Cs2LiPO4 (Cmc21), neutral Li vacancy, 32-atom cell by r2SCAN+rVV10 → cell spin magnetic moment 1 μB, highest spin moment of any atom 0.176 μB